Calculated properties

Q: What does r2SCAN+rVV10 give for a slab model of the orthorhombic Pca21 Hf₀.₅Zr₀.₅O₂ (001) surface (free-standing, 4 cation layers) (polar axis c, Hf and Zr in alternate planes, with 2 H2O taken up on each face per 26 Å² cell) (remark: not checked against measurements; it may have no barrier to the lower form; only metastable)?
A: The relative polar displacement (film center/bulk, along P_bulk) is 19 %, the magnitude of the in-plane cation–anion polar displacement at the film center is 0.071 Å and the cation off-centering with respect to the anion sublattice in the middle of the film, toward the positive face is 0.055 Å.